HgZnSeTe (P3m1), on the lattice of CdZnSeTe
functional: HSE06
calculated direct band gap: 0.572 eV

ScAl2As3 (P-6m2)
functional: PBE
density: 4.634 g/cm^3
mean distance to the closest neighbouring atom: 2.654 angstrom
unit-cell parameter a: 3.785 angstrom
unit cell dimension c: 9.348 angstrom
mean distance d_avg of the 6 nearest atoms from the As site: 2.686 angstrom

Al8P7As (Pmm2), -1% uniaxial strain along [010]
functional: PBE0@PBE
calculated direct band gap: 2.893 eV

Zn2HgS2Te (P3m1)
functional: Stillinger-Weber (force field)
remark: without LO-TO splitting
highest optical phonon frequency at Γ: 446 cm-1

KLiBi2O6 (R32), on the lattice of KLiNb2O6
functional: PBEsol
lowest Γ-point phonon frequency excluding acoustic modes (imaginary reported as negative): -209.0 cm-1

TiWO5 (Pmn21)
functional: HSEsol
calculated direct band gap: 3.142 eV

rutile-type VF2
functional: PBE
electron effective mass: 0.57 m0

ordered Ge0.25Si0.75O2 (C2/m), under biaxial strain of +1.5% in the (010) plane
functional: PBE
electron effective mass: 0.41 m0

Cu3VSe2S2 (Cmm2), (010) biaxial strain, ε∥ = +2.4%, ε⊥ = 0
functional: r2SCAN
remark: doubtful
electron effective mass: 1.73 m0

Cu3AsSe4 (I-42m), +2% biaxial strain in the (001) plane
functional: PET-OMat-S (machine-learned potential)
strain energy Es: 3.776 meV per atom
avg. in-plane stress (+ = tension): 1.358 GPa

ordered Sn0.125Ge0.875S (Cm), in the unit cell of SnGe7Se8
functional: PBE0@PBE
calculated direct band gap: 2.754 eV

L10 FeNi (P4/mmm), under biaxial strain of -2% in the (001) plane
functional: EAM (force field)
strain energy Es: 5.292 meV per atom
avg. in-plane stress (+ = tension): -4.423 GPa